Calculated properties

- surface-hydroxylated anatase TiO2(001) (4.7 OH_t/nm²), surface O atom (bonded to 2 Ti, and to Ti of the adsorbate; 0.9 Å below the adsorbate-free surface's top heavy atom) beside the adsorbed product of the step O-H* + TiCl4 → O-TiCl3* + HCl, adsorbed at an areal density of 0.78/nm²: HSE06 ΔSCF on r2SCAN+rVV10 geometries (remark: its lab check passed, but had no case like this; the real surface's full reconstruction is left out; the product may have lower forms) O 1s binding energy (referenced to the vacuum level of the adsorbate-free surface, calibrated to one measured line) 535.77 eV, ΔEB(O 1s) relative to the substrate line 0.01 eV
- pristine Ru(0001), O atom (bonded to C) of intact adsorbed CO, adsorbed at an areal density of 0.99/nm²: r2SCAN ΔSCF on r2SCAN+rVV10 geometries oxygen 1s electron binding energy below the Fermi level after calibration against a single experimental peak 531.71 eV
- CH3-terminated amorphous SiO2 (4.1 Si-CH3 nm⁻²), O atom (in O4Ru; bonded to Ru, and to Si of the surface) of reacted RuO4 (turned into CH3O4Ru (with CH3 from the slab, on Si)), adsorbed at an areal density of 0.69/nm²: HSE06 ΔSCF on r2SCAN+rVV10 geometries (remark: its lab check passed, but had no case like this; one small patch, and a learned potential made the glass; other products may be lower) O 1s binding energy (referenced to the vacuum level of the adsorbate-free surface, calibrated to one measured line) 537.01 eV, ΔEB(O 1s) relative to the substrate line -0.27 eV
- Mo(110)/a-SiO2/Mo(110) stack with 1.8 extra O atoms per nm², O atom (bonded to 1 Si at 1.64 Å and 2 Mo at 2.15 to 2.16 Å; 1.6 Å into the amorphous SiO2 from the electrode's outer plane) in a stack: r2SCAN ΔSCF (remark: atoms' shifts narrowly missed their lab check; one small model of the interface; the stack has a lower, rebuilt form; the oxide's binding energies are probably too high) O 1s CEBE (zero at EF, scale calibrated to one measured line) 531.13 eV
- Si(110) surface with each outermost Si atom capped by one H atom, O atom (in C2H5O2; bonded to C, and to Si of the surface) of reacted acetic acid (turned into C2H5O2 (with H from the slab, on Si)), adsorbed at an areal density of 0.80/nm²: HSE06 ΔSCF on r2SCAN+rVV10 geometries (remark: other products may be lower) O 1s binding energy (referenced to the vacuum level of the adsorbate-free surface, calibrated to one measured line) 536.24 eV
- gaseous methanesulfonic acid (MeSO3H), O atom (bonded to S; one of 2 alike), isolated-molecule calculation: RPBE ΔSCF on r2SCAN+rVV10 geometries O 1s BE (vs. E_vac, one-point calibration to experiment) 538.28 eV, O 1s chemical shift referenced to the oxygen atom bonded to 2 H in the free H2O molecule -1.62 eV
- HfO2(-111) (monoclinic, hydroxylated, 2.3 terminal OH nm⁻² + 2.3 bridging OH nm⁻²), O atom (in C9H21O3Ti; bonded to C and Ti, and to Hf of the surface; one of 2 alike) of the adsorbed product of the step O-H* + Ti(OiPr)4 → O-Ti(OiPr)3* + iPrOH, adsorbed at an areal density of 0.76/nm²: PBEsol ΔSCF on r2SCAN+rVV10 geometries (remark: its lab check passed, but had no case like this; the product may have lower forms) O 1s binding energy (referenced to the vacuum level of the adsorbate-free surface, calibrated to one measured line) 536.53 eV, ΔEB(O 1s) relative to the substrate line 1.18 eV
- TiN(001)/m-HfO2(010)/TiN(001) stack with 3.7 extra O atoms per nm², O atom (bonded to 1 Ti at 1.70 Å and 1 Mg at 1.96 Å with an angle of 127°; bonded to the added Mg; 2.0 Å into the monoclinic HfO2(010) from the electrode's outer plane) at Mg on Hf's site (3.2 Å into the monoclinic HfO2(010) from the electrode's outer plane) in a stack: LAK ΔSCF on r2SCAN geometries (remark: atoms' shifts narrowly missed their lab check; one small model of the interface; the oxide's binding energies are probably too high) O 1s CEBE (zero at EF, scale calibrated to one measured line) 529.45 eV
- pristine (0001) facet of α-phase Al2O3, surface O atom (bonded to 3 Al, and to Ga of the adsorbate; 0.1 Å above the adsorbate-free surface's top heavy atom; one of 2 alike) beside reacted GaEt3 (split into C4H10Ga (on Al and O) and C2H5 (on Al)), adsorbed at an areal density of 0.73/nm²: PBEsol ΔSCF on r2SCAN+rVV10 geometries (remark: its lab check passed, but had no case like this; other products may be lower) O 1s binding energy (referenced to the vacuum level of the adsorbate-free surface, calibrated to one measured line) 536.16 eV, ΔEB(O 1s) relative to the substrate line 0.70 eV
- bare Co(0001), O atom (in C5MoO5; bonded to C and Mo) of reacted Mo(CO)6 (split into C5MoO5 (on Co) and CO (on Co)), coverage 1.19 per nm²: PBEsol ΔSCF on r2SCAN+rVV10 geometries (remark: its lab check passed, but had no case like this; other products may be lower) oxygen 1s electron binding energy below the Fermi level after calibration against a single experimental peak 531.17 eV
- (110) surface of molybdenum with a 2×1 superstructure of oxygen in threefold hollows at half-monolayer coverage, surface O atom (bonded to 3 Mo, and to Ti of the adsorbate; 0.1 Å above the adsorbate-free surface's top heavy atom; one of 2 alike) beside intact adsorbed TiCl4, adsorbed at an areal density of 0.89/nm²: PBEsol ΔSCF on r2SCAN+rVV10 geometries (remark: its lab check passed, but had no case like this; partly dissociated, with a bond stretched by over 18%; at best metastable, as a reacted form is lower) oxygen 1s electron binding energy below the Fermi level after calibration against a single experimental peak 530.90 eV
- gaseous tetraisopropoxozirconium (Zr(OiPr)4), O atom (bonded to C and Zr; one of 4 alike), isolated-molecule calculation: HSE06 ΔSCF on r2SCAN+rVV10 geometries (remark: its lab check passed, but lacked some of these elements) O 1s BE (vs. E_vac, one-point calibration to experiment) 536.27 eV, O 1s chemical shift referenced to the oxygen atom bonded to 2 H in the free H2O molecule -3.63 eV
- amorphous InGaZnO4 with a surface OH density of 6.9 nm⁻², surface O atom (bonded to Zn and Ga, and to Al of the adsorbate; 0.6 Å below the adsorbate-free surface's top heavy atom) beside the adsorbed product of the step O-AlMe(OiPr)* + H2O → O-Al(OH)(OiPr)* + CH4 (earlier: AlMe2(OiPr) monomer binds at O-H and loses Me as CH4), adsorbed at an areal density of 0.86/nm²: r2SCAN ΔSCF on r2SCAN+rVV10 geometries (remark: its lab check passed, but had no case like this; one small patch, and a learned potential made the glass; the surface is metastable, as it has a lower form; the product may have lower forms) O 1s binding energy (referenced to the vacuum level of the adsorbate-free surface, calibrated to one measured line) 535.12 eV, ΔEB(O 1s) relative to the substrate line 0.58 eV, initial-state part of BE(O 1s) − BE(substrate O 1s) -0.23 eV, ΔBE_final(O 1s) vs. substrate peak 0.81 eV
- Mo(110)/a-Al2O3/Mo(110) stack with 6.2 extra O atoms per nm², O atom (bonded to 1 Al at 1.81 Å and 2 Mo at 1.97 to 2.06 Å; 2.5 Å from the defect's centre; 1.3 Å outside the electrode's outer plane) at a Mo vacancy (0.3 Å outside the electrode's outer plane) in a stack: LAK ΔSCF on r2SCAN geometries (remark: atoms' shifts narrowly missed their lab check; one small model of the interface; the stack has a lower, rebuilt form; the oxide's binding energies are probably too high) O 1s CEBE (zero at EF, scale calibrated to one measured line) 530.01 eV
- clean rutile SnO2(110), surface O atom (bonded to 3 Sn; 1.3 Å below the surface's top heavy atom; one of 12 alike): PBEsol ΔSCF on r2SCAN+rVV10 geometries (remark: its lab check passed, but had no case like this) O 1s BE (vs. E_vac, one-point calibration to experiment) 537.32 eV, ΔEB(O 1s) relative to the substrate line 0.50 eV
- gaseous trimethoxyborane (B(OMe)3), O atom (bonded to B and C; one of 3 alike), isolated-molecule calculation: RPBE ΔSCF on r2SCAN+rVV10 geometries O 1s BE (vs. E_vac, one-point calibration to experiment) 538.24 eV, O 1s chemical shift referenced to the oxygen atom bonded to 2 H in the free H2O molecule -1.66 eV
- clean rutile GeO2(110), surface O atom (bonded to 2 Ge; level with the surface's top heavy atom; one of 6 alike): HSE06 ΔSCF on r2SCAN+rVV10 geometries (remark: its lab check passed, but had no case like this) O 1s BE (vs. E_vac, one-point calibration to experiment) 536.54 eV, ΔEB(O 1s) relative to the substrate line -1.52 eV
- bare (100) face of MgO, surface O atom (bonded to 4 Mg, and to Zr of the adsorbate; 0.5 Å above the adsorbate-free surface's top heavy atom) beside intact adsorbed ZrCl4, adsorbed at an areal density of 0.71/nm²: r2SCAN ΔSCF on r2SCAN+rVV10 geometries (remark: its lab check passed, but had no case like this; a bond of the surface opens) O 1s binding energy (referenced to the vacuum level of the adsorbate-free surface, calibrated to one measured line) 535.73 eV, ΔEB(O 1s) relative to the substrate line 1.85 eV, initial-state part of BE(O 1s) − BE(substrate O 1s) 2.48 eV, ΔBE_final(O 1s) vs. substrate peak -0.63 eV
- bare Si0.5Ge0.5(100), with buckled dimers (p(2×2)), O atom (bonded to C, and to Si of the surface) of intact adsorbed acetic acid, coverage 0.82 per nm²: HSE06 ΔSCF on r2SCAN+rVV10 geometries (remark: one random arrangement of the alloy; less sure, as electrons probably drifted into a level that the hole pulls down) O 1s binding energy (referenced to the vacuum level of the adsorbate-free surface, calibrated to one measured line) 538.73 eV
- hydroxylated bixbyite Y2O3(111), with 3.1 bridging OH per nm², surface O atom (bonded to 2 Y, and to Hf of the adsorbate; 0.3 Å above the adsorbate-free surface's top heavy atom) beside the adsorbed product of the step O-H* + HfCl4 → O-HfCl3* + HCl, coverage 0.52 per nm²: HSE06 ΔSCF on r2SCAN+rVV10 geometries (remark: its lab check passed, but had no case like this; the product may have lower forms) O 1s binding energy (referenced to the vacuum level of the adsorbate-free surface, calibrated to one measured line) 533.12 eV, ΔEB(O 1s) relative to the substrate line 0.31 eV
- amorphous Si3N4 with 4.3 NH2 and 4.3 NH per nm², O atom (bonded to N and Si of the surface) of adsorbed atomic O, coverage 0.86 per nm²: r2SCAN ΔSCF on r2SCAN+rVV10 geometries (remark: its lab check passed, but had no case like this; one small patch, and a learned potential made the glass; the surface is metastable, as it has a lower form; a bond of the surface opens; less sure, as electrons probably drifted into a level that the hole pulls down) O 1s binding energy (referenced to the vacuum level of the adsorbate-free surface, calibrated to one measured line) 535.86 eV
- amorphous Al2O3 between TaN(001) electrodes with 4.8 more O per nm², O atom (bonded to 3 Al at 1.81 to 1.86 Å; 5.1 Å into the amorphous Al2O3 from the electrode's outer plane) in a stack: r2SCAN ΔSCF (remark: atoms' shifts narrowly missed their lab check; one small model of the interface; the stack has a lower, rebuilt form; the oxide's binding energies are probably too high) O 1s CEBE (zero at EF, scale calibrated to one measured line) 532.20 eV
- bare RuAl(110), O atom (bonded to C, and to Ru of the surface; one of 3 alike) of intact adsorbed tricarbonyl(1,3-cyclohexadiene)ruthenium, coverage 1.00 per nm²: RPBE ΔSCF on r2SCAN+rVV10 geometries (remark: its lab check passed, but had no case like this) oxygen 1s electron binding energy below the Fermi level after calibration against a single experimental peak 530.94 eV
- hydroxylated wurtzite ZnO(0001), with 5.6 bridging OH per nm², surface O atom (bonded to 2 H and Zn; donating 2 H bonds to O; 0.5 Å above the adsorbate-free surface's top heavy atom) beside reacted acetic acid (split into C2H3O2 (on Zn) and H (on O)), coverage 0.92 per nm²: PBEsol ΔSCF on r2SCAN+rVV10 geometries (remark: the slab has an unscreened polarization field; the slab's own field lowers the top's lines by roughly 0.2 eV against the substrate's; other products may be lower) O 1s binding energy (referenced to the vacuum level of the adsorbate-free surface, calibrated to one measured line) 536.22 eV, ΔEB(O 1s) relative to the substrate line 2.69 eV